Tl2InGaSe4 in #121 was studied in rev-vdW-DF2 (remark: doubtful: it includes the strain energy of another functional's geometry), where its TlInSe2–TlGaSe2 mixing energy (I4/mcm endmembers as reference) equals 1.188 meV/atom.